Q: What does MACE-MPA-0 (machine-learned potential) give for cubic LiLuNiSi (space group F-43m, cubic)?
A: The polycrystalline longitudinal sound velocity is 5.295 km/s, the S-wave velocity of the polycrystalline material is 3.055 km/s and the θD from elastic constants is 413.9 K.